Computed values

rock-salt AgCl (Fm-3m), initial symmetry P21/m by rSCAN (remark: doubtful: it includes the strain energy of another functional's geometry) -> total energy with respect to the NaCl-type structure -0.02 meV/atom
zinc-blende PbSe by LDA (VWN) (remark: doubtful: it includes the strain energy of another functional's geometry) -> total energy with respect to the NaCl-type structure 301.6 meV/atom
VSe (Fm-3m), initial symmetry R-3m by PW91 (remark: not the ground state; doubtful: it includes the strain energy of another functional's geometry) -> total energy with respect to the NaCl-type structure -0.97 meV/atom
LiCl (Pm-3m) by optB86b-vdW -> total energy with respect to the NaCl-type structure 285.6 meV/atom
GeSe (P63mc) by rev-vdW-DF2 -> total energy with respect to the NaCl-type structure 152.7 meV/atom
GeTe (F-43m) by DFT (PBE) -> total energy with respect to the NaCl-type structure 231.1 meV/atom
cinnabar-type CdTe by DFT (PBE) -> total energy with respect to the NaCl-type structure -71.50 meV/atom
NbC (F-43m) by PET-OMAD-S (machine-learned potential) -> total energy with respect to the NaCl-type structure 663.1 meV/atom
h-MgO by DFT-LDA -> total energy with respect to the NaCl-type structure 78.36 meV/atom
NbN (P63mc) by r2SCAN+rVV10 (remark: doubtful: it includes the strain energy of another functional's geometry) -> total energy with respect to the NaCl-type structure 230.7 meV/atom
B2 KCl (Pm-3m) by DFT (PBEsol) (remark: doubtful: it includes the strain energy of another functional's geometry) -> total energy with respect to the NaCl-type structure 65.82 meV/atom
CsCl (F-43m) by RPBE+D3 (remark: doubtful: it includes the strain energy of another functional's geometry) -> total energy with respect to the NaCl-type structure 136.9 meV/atom
RbBr (F-43m) by DFT (PBE) (remark: doubtful: it includes the strain energy of another functional's geometry) -> total energy with respect to the NaCl-type structure 89.08 meV/atom
VN (P63mc) by DFT (r2SCAN) (remark: doubtful: it includes the strain energy of another functional's geometry) -> total energy with respect to the NaCl-type structure 183.8 meV/atom
wurtzite CuCl (P63mc) by optB88-vdW -> total energy with respect to the NaCl-type structure -119.5 meV/atom
SrO (P63/mmc), started as wurtzite by DFT (PBEsol) -> total energy with respect to the NaCl-type structure 73.78 meV/atom